Crystal & System & Theory & Remark & C_Q (e²qQ/h) of ¹⁷O [MHz] & Electric-field-gradient (EFG) asymmetry η \\
\hline
a-InGaZnO4 at a low density of 5.53 g/cm³ & O atom (bonded to 2 In, 1 Ga and 1 Zn; to 1 Ga and 2 Zn without the defect; 2.58 Å from the defect) at interstitial H (charge -1; as H on metal; nearest metals Ga at 1.7 Å, Zn at 1.8 Å, Zn at 2.1 Å, Zn at 3.3 Å and Ga at 3.7 Å) & DFT (r2SCAN) & such values missed their lab check; a learned potential made the glass; usually not the lowest form at this charge; includes a lasting rearrangement of the glass & 4.19 & 0.50 \\